First-principles data

monoclinic MgTe2O5 (C2/c) | LDA (remark: doubtful) | hole mass (harmonic mean over directions): 2.058 m_e
cubic VReFe4 (F-43m) | SevenNet-0 (machine-learned potential) | bulk modulus: 357 GPa
tetragonal Cs2FeBrF6 (I4/mmm), uniaxial [110] strain of +2.4%, laterally clamped | PBEsol+DMFT | computed band gap: 4.05 eV
trigonal Sb4TeSe3I4 (P3m1) | r2SCAN+D4 | volume: 34.2 Å³/atom